Computed values

When the gas-phase reaction PdBr → Pd + Br is calculated with CCSD(T)//PBE0-D3(BJ) (remark: not checked against measurements), the enthalpy of bond dissociation at 298 K is 234.4 kJ/mol. We ran ωB97M-V//PBE0-D3(BJ) on the gas-phase reaction TaOF3 → TaOF2 + F and found that its enthalpy of bond dissociation at 298 K is 626.2 kJ/mol, its Gibbs free energy change of the reaction at 298 K and 1 bar is 579 kJ/mol, its Gibbs free energy change of the reaction at 500 K and 1 bar is 548 kJ/mol and its Gibbs free energy change of the reaction at 700 K and 1 bar is 518 kJ/mol. We ran r²SCAN-D4//PBE0-D3(BJ) on the gas-phase reaction MoO2Cl2(NHMe2) → MoO2Cl2 + HNMe2 (remark: this method missed its lab check) and found that its enthalpy of bond dissociation at 298 K is 88.6 kJ/mol. When the gas-phase reaction NiCl2(NH3) → NiCl2 + NH3 is calculated with ωB97M(2)//PBE0-D3(BJ) (remark: this method missed its lab check), the enthalpy of bond dissociation at 298 K is 118.3 kJ/mol. We ran PBE0-D3(BJ) on the gas-phase reaction Pb(NEtMe)2 → Pb(NEtMe) + NEtMe (remark: not checked against measurements) and found that its enthalpy of bond dissociation at 298 K is 178.9 kJ/mol and its reaction entropy at a temperature of 298 K and a pressure of 1 bar is 195 J/(mol K). When the gas-phase reaction Sn(OMe)2 → Sn(OMe) + OMe is calculated with CCSD(T)//PBE0-D3(BJ) (remark: not checked against measurements), the enthalpy of bond dissociation at 298 K is 345.6 kJ/mol. When the gas-phase reaction La(iPr)3 → La(iPr)2 + iPr is calculated with PBE0-D3(BJ) (remark: not checked against measurements), the enthalpy of bond dissociation at 298 K is 239.9 kJ/mol and the reaction entropy at a temperature of 298 K and a pressure of 1 bar is 191 J/(mol K). When the gas-phase reaction Ge(Me-amd)2 → Ge(Me-amd) + Me-amd (Me-amd: N,N'-dimethylacetamidinato) is calculated with CCSD(T)//PBE0-D3(BJ) (remark: not checked against measurements; the program warned about an electronic state), the enthalpy of bond dissociation at 298 K is 314.7 kJ/mol.